Q: What does DFT-PBEsol give for orthorhombic niobium phosphide (Pnma) (on the lattice of WP)?
A: The density of states within about 0.2 eV of the Fermi level is 0.337 states/eV per atom.

Task: estimate the DFT-r2SCAN result for CdHg2Zn2Se5 (R3m).
Answer: volume 26.6 Å³ per atom

Q: What does vdW-DF2 give for trigonal AsIn₄P₂Sb (P3m1) (remark: without LO-TO splitting)?
A: The highest zone-center phonon is 270 cm⁻¹.

Task: estimate the PET-OMat-S (machine-learned potential) result for rhombohedral CuLi₂Rh₃S₆ (R3̄).
Answer: elastic Debye temperature 301.9 K